Computed values

W-Ni-Al compound WNi15Al4 (space group P4/mmm, tetragonal)
functional: r2SCAN meta-GGA
plasma frequency ωp: 2.34 eV
root mean square (RMS) electron velocity on the Fermi surface: 2.35 ×10⁵ m/s
interconnect figure of merit ρλ: 25.3 ×10⁻¹⁶ Ω m²
lowest free-carrier plasma energy: 1.35 eV
largest intraband plasma frequency: 2.71 eV
ρλ product along the best axis: 19.2 ×10⁻¹⁶ Ω m²

ScNi2Al5 (space group I4/mmm)
functional: r2SCAN meta-GGA
plasma frequency ωp: 5.25 eV
root mean square (RMS) electron velocity on the Fermi surface: 6.50 ×10⁵ m/s
interconnect figure of merit ρλ: 12.0 ×10⁻¹⁶ Ω m²
lowest free-carrier plasma energy: 4.07 eV
largest intraband plasma frequency: 5.75 eV
ρλ product along the best axis: 10.1 ×10⁻¹⁶ Ω m²

MgAg8In2 (space group C2/m)
functional: r2SCAN meta-GGA
plasma frequency ωp: 6.99 eV
root mean square (RMS) electron velocity on the Fermi surface: 11.5 ×10⁵ m/s
interconnect figure of merit ρλ: 12.2 ×10⁻¹⁶ Ω m²
lowest free-carrier plasma energy: 6.53 eV
largest intraband plasma frequency: 7.29 eV
ρλ product along the best axis: 11.5 ×10⁻¹⁶ Ω m²

europium platinum indium silicide (EuPt2InSi) (space group P4/nmm, tetragonal)
functional: r2SCAN meta-GGA
plasma frequency ωp: 3.94 eV
root mean square (RMS) electron velocity on the Fermi surface: 4.06 ×10⁵ m/s
interconnect figure of merit ρλ: 13.7 ×10⁻¹⁶ Ω m²
lowest free-carrier plasma energy: 3.17 eV
largest intraband plasma frequency: 4.27 eV
ρλ product along the best axis: 11.7 ×10⁻¹⁶ Ω m²